TiPtPdAu [I-4m2, #119] was studied in DFT (PBEsol), where its calculated bandgap energy equals 0.00 eV.
Within TPSS, WZ AlAs is found to have a calculated bandgap energy of 1.85 eV. In the lab, AlAs (F-43m) shows a band gap of 2.16 eV (298 K).
Hf6Al2N(111) surface [Fm-3m, #225] (20.1 Å film) was studied in hybrid DFT (HSE06), where its calculated bandgap energy equals 0.00 eV.
Li3Ba2TaN4(001) surface [C2/c, #15] (4.8 Å film) was studied in BEEF-vdW, where its calculated bandgap energy equals 0.91 eV.